Computed values

| Compound | Space group | Case | Theory | Remark | Result |
|---|---|---|---|---|---|
| Si-terminated MnP-type NiSi(001) under a thin melt-quenched Al2O3 layer | - | layer of 49 atoms per nm², mean of 2 samples, cut with its top layer 0.59 Å above the next (Ni) layer, 103 Å² surface cell | r²SCAN | not checked against measurements; a learned potential made the layer; the bare face reconstructs in this cell | fraction of reflected electrons that keep their in-plane wavevector 0.41; fraction of electrons reflected into another band 0.44 |
| rearranged form of amorphous Si3N4 with F and NH, after replacing 2.6 N per nm² by 3 F each | - | 1.16 nm² slab cell | r2SCAN+rVV10 | a rebuilt layer, which a real surface needn't reach; one patch of a glass that a learned potential made | highest occupied level of the slab's upper half (relative to vacuum) -7.26 eV; lowest unoccupied level of the slab's upper half (relative to vacuum) -2.56 eV |
| Σ9 (111)/(-1-15)[1-10] asymmetric tilt grain boundary in CsCl-type IrAl | - | - | r²SCAN | not checked against measurements | work of separation 3.44 J/m² |
| monoclinic HfZrO4 (HZO) | #7 | substitutional gallium impurity at the hafnium site neighboring a missing oxygen atom, polar orthorhombic phase, Hf and Zr in alternate (001) planes, charge -1, on the O site with 2 Hf at 2.04 to 2.14 Å and 1 Zr at 2.17 Å, atom: Ga with 3 O at 2.00 to 2.28 Å, part of the defect | PBEsol ΔSCF on r2SCAN geometries | such values missed their lab check, which had only other elements | core-level Ga 2p binding-energy shift (relative to Ga on Hf's site at charge -1) -0.46 eV |
| L12 scandium trialuminide | #221 | substitutional cobalt impurity at the aluminum site | r²SCAN | not checked against measurements | slope of the formation energy with tensile strain under uniaxial stress along [100] (maximum over orientations) 22 meV/% |
| O2(a) → 2 O(a) over Ir(111) predosed with O to 9.7 atoms/nm² | - | slab cell with a surface area of 1.03 nm² | harmonic transition-state theory on optB88-vdW//rev-vdW-DF2 | the same calculation in rev-vdW-DF2 missed its lab check on clean surfaces' barriers; the barrier may be too high, as the path starts above the reactants' lowest state; the layer rearranges into a higher form than its reference, and a lower one may exist; the search may have missed a lower arrangement of the layer; any barrier to entering the layer is left out | log10 of the reaction probability per collision from the gas (300 °C, if the layer doesn't block it) -3.1 |
| gas-phase dissociative ionization e⁻ + Mo(NtBu)2(NH2) → Mo(NtBu)2 + NH2⁺ + 2 e⁻ | - | - | PBE0-D3(BJ)//ωB97X-D3(BJ) | not checked against measurements; a ground state's spin is unsure | thermochemical threshold energy at 0 K 15.07 eV |
| an extra Ir atom in amorphous Ta75Si25 | - | relaxed from the largest voids, mean over sites | PBEsol on r2SCAN geometries | the same calculation in r2SCAN missed its lab check; a learned potential made the glass; single hops understate the barrier to diffusion | barrier of the easiest single hop 1.16 eV; solution energy at the easiest hop's saddle (against bulk Ir) 1.05 eV |
| Rh | Fm-3m | free-standing 0.95 nm thick (100) film, 5 atomic layers | PBEsol on rescaled r2SCAN geometries | not checked against measurements | excess energy over the bulk crystal (0 K) 0.502 eV/atom; excess energy per nominal surface area (0 K) 2.81 J/m² |
| baddeleyite-type hafnia | - | interstitial hydrogen atom neighboring an interstitial nitrogen atom, charge +2, C1 symmetry, atom: the defect's H, with 1 N and 2 Hf as neighbours | r²SCAN | the structure may be metastable in r2SCAN | distance H···O (to the nearest acceptor that the N-H faces) 2.04 Å; distance N···O (to the nearest acceptor that the N-H faces) 2.41 Å; angle N-H···O (to the nearest acceptor that the N-H faces) 98 degrees |
| an isolated pair of neutral Cl and Ca atoms | - | lowest electronic state found, relative to the separate atoms | scalar-relativistic ωB97M-V | not checked against measurements | interaction energy (1 Å apart) 85.18 eV; interaction energy (1.1 Å apart) 56.88 eV; interaction energy (1.2 Å apart) 39.34 eV; interaction energy (1.3 Å apart) 27.86 eV; interaction energy (1.4 Å apart) 18.52 eV; interaction energy (1.5 Å apart) 11.72 eV |
| Si–O bond cleavage in SiF3-OSi(OH)3 (a cluster model of SiO2) by OH⁻ in aqueous solution | - | 1 M etchant, 3 more waters treated explicitly, associative channel | ωB97M-V/C-PCM//B3LYP-D4 | this method missed its lab check; the change with temperature is unreliable | log10 of the Eyring rate per bond in s⁻¹ (80 °C, 1 mol/L of etchant) 1.1 |
| ferroelectric o-phase (Pca21) Hf0.5Zr0.5O2 (001) layer between two grounded W (110) contacts | - | 8 cation planes thick, ordered alloy, bcc W strained to fit the film, abrupt single-domain model, polarization counted from cubic fluorite, with 1/2 O added and 1/2 H added for each outermost cation at its top interface | PBEsol on r2SCAN+rVV10 geometries | not checked against measurements | difference between the polarities in the two interfaces' mean electron barrier (polarized up minus down) -0.15 eV; energy difference between the polarities (polarized up minus down) 0.03 J/m² |
| homogeneous gas reaction MoO2I2 + SiCl2 → MoO2(SiCl2I)I (bond insertion) | - | - | PW6B95-D3(BJ)//ωB97X-D3(BJ) | the same calculation in ωB97M-V missed its lab check on activation energies; a lower saddle may exist | transition-state enthalpy at 298 K (relative to the separated reactants, singlet path, step 2 of 2) -79.7 kJ/mol |
| rhombohedral CaSi2 (calcium disilicide) | #166 | missing silicon atom, 6c Si position, closest atom Si at 2.38 Å | r2SCAN + defect scattering theory | not checked against measurements | residual resistivity in the dilute limit (averaged over directions) 88.1 μΩ cm per at.%; residual resistivity in the dilute limit (along a) 67.6 μΩ cm per at.%; residual resistivity in the dilute limit (along c) 129 μΩ cm per at.% |
| gaseous GeH2(PH3)⁻ | - | doublet, in loosely held pieces, anion of: dihydrido(phosphine)germanium | ωB97X-D3(BJ) | - | Hirshfeld charge on the Ge atom -0.55 e; Hirshfeld spin population on the Ge atom 0.85 |
| β-molybdenum monoboride | #63 | (110) single crystal, transport along [001], fully diffuse surface scattering (p = 0) | r2SCAN + a Boltzmann size-effect model | not checked against measurements; its bulk resistivity comes from a calculation that missed its lab check | square-wire resistivity at 295 K (5 nm wide) 21.8 μΩ cm; square-wire resistivity at 295 K (10 nm wide) 15.9 μΩ cm; square-wire resistivity at 295 K (20 nm wide) 12.9 μΩ cm |
| F on O's site in amorphous In-Ga-Zn oxide (In:Ga:Zn = 3:1:2) | - | charge -1, as a fluoride ion, with two electrons trapped near it, with F bonded to Zn at 2.03 Å, Ga at 2.13 Å, In at 2.21 Å | r²SCAN | a learned potential made the glass; in a larger cell the conduction band may take its electrons; the ion has left its site, so it's more like an interstitial near a neutral vacancy | highest harmonic wavenumber of the defect's atoms, with the host held 393 cm-1; Bader charge of that F -0.80 e |
| one Zn atom on free-standing graphene with a divacancy rebuilt as three pentagons and three heptagons | - | where it lands, in a periodic sheet of 70 atoms | r2SCAN+rVV10 | - | work function (on the atom's side) 4.85 eV |
| one Zr atom on free-standing monolayer 1H-TaS2 with one S vacancy in the upper face | - | where it lands from below | rev-vdW-DF2 | - | Bader charge of Zr 1.58 e; Hirshfeld moment of Zr 0.00 μB; net spin moment 0 μB; shortest Zr-S distance 2.32 Å; shortest Zr-Ta distance 3.12 Å |
| gaseous InCpCl | - | name: chloro(cyclopentadienyl)indium | ωB97M-V//ωB97X-D3(BJ) | not checked against measurements | adiabatic ionization energy (the cation is rearranged) 6.75 eV |
| gas-phase electron-impact dissociative ionization e + TeI4 → TeI3⁺ + I + 2e | - | - | ωB97M-V//ωB97X-D3(BJ) | not checked against measurements | thermochemical threshold energy at 0 K 8.22 eV |
| uncovered Ru(0001) surface | - | reaction NMe2* → NMe* + CH3* (ligand's decomposition on a metal; following HNMe2 → NMe2* + H), in-plane supercell area 1.01 nm² | transition-state theory on r2SCAN+rVV10 | a lower path may exist | log10 of the rate constant of crossing the barrier in s⁻¹ (100 °C) -6.4; log10 of the rate constant of crossing the barrier in s⁻¹ (200 °C) -2.3; log10 of the rate constant of crossing the barrier in s⁻¹ (300 °C) 0.4; log10 of the rate constant of crossing the barrier in s⁻¹ (400 °C) 2.4 |
| zinc-blende gallium arsenide | - | substitutional aluminum impurity at the gallium site, neutral defects at 1e20 cm⁻³ | r2SCAN + T-matrix and Boltzmann transport | this method missed its lab check | lattice thermal conductivity at 300 K (with only the defect's mass change) 37.4 W/(m K); lattice thermal conductivity at 300 K (with only the defect's force-constant change) 42.1 W/(m K) |